At the DD-PBE0 level, one Cl atom replacing one O atom in amorphous In-Ga-Zn oxide (In:Ga:Zn atomic ratio 3:2:1) (O site with Ga–O = 1.97 Å and In–O = 2.12, 2.19, 2.22 Å before defect formation) (remark: a learned potential made the glass; not checked against measurements; one site in one model) shows a Fermi level, counted upwards from the conduction band minimum, at which the ion takes two electrons and parts into a neutral O vacancy and a distant ion (charge +1) of -0.10 eV. According to HSE06 ΔSCF on r²SCAN+rVV10 geometries, a C atom (in CH3In; bonded to 3 H and In) of the adsorbed product of the step O-H* + O-InMe2* → (O)2InMe* + CH4 (earlier: InMe3 binds at O-H and loses Me as CH4) on hydroxylated rutile SnO2(110) with surface densities of 4.7 terminal and 4.7 bridging OH per nm² (surface coverage 0.78 nm⁻²) (remark: not checked against measurements; the product may have lower forms) has a C 1s XPS chemical shift vs. gas-phase In(CH3)3 (C bonded to 3 H and In) of 0.00 eV.